Simulation summary

We ran r2SCAN+rVV10 on tetragonal (P42/nmc) HfO2 with In on 12.5% of the cation sites and Nb on 12.5% of the cation sites (stress-free, one quasi-random Hf24In4Nb4O64 cell) (remark: the tetragonal cell is distorted, and is tetragonal only on average) and found that its volume per cation site is 33.46 Å³.

We ran r2SCAN+rVV10 on rock salt GaN with Mg on 25% of the cation sites and Ti on 25% of the cation sites (stress-free, one quasi-random Ga24Mg12Ti12N48 cell) and found that its volume per cation site is 19.15 Å³.